Computed values

We ran DFT-r2SCAN on LuPaO$_{4}$ (P4/mmm) and found that its nearest neighbours (Pa–O) is 2.29 Å and its nearest neighbours (Lu–O) is 2.32 Å.
We ran DFT-r2SCAN on Ni$_{2}$AuSn$_{4}$ (R$\bar{3}$m) and found that its nearest neighbours (Ni–Sn) is 2.60 Å and its nearest neighbours (Ni–Au) is 2.65 Å.